Computed values

We ran HSE06-D3(BJ)//r2SCAN+rVV10 on the etch step (*O)3SiF + H2S(g) → (*O)2SiF(SH) + *OH (H2S breaking the Si-O back bond) on amorphous SiO2 slab terminated with OH at an areal density of 4.1 nm⁻² (at the Si atom initially bonded to one F (1.58 Å) and three O (1.60, 1.61, 1.63 Å), 1.63 Å bond cleaved, 1.45 nm² surface cell) (remark: one patch of a glass that a learned potential made; one site of one small amorphous model; the reference surface relaxed to a lower form; the surface is metastable, as it has a lower form) and found that its computed gap of the thin slab with its surface states (before the step) is 7.35 eV, its highest occupied level of the slab (before the step, relative to vacuum) is -9.27 eV, its lowest unoccupied level of the slab (before the step, relative to vacuum) is -1.92 eV, its computed gap of the thin slab with its surface states (at the transition state) is 5.86 eV and its computed gap of the thin slab with its surface states (with the products adsorbed) is 6.55 eV.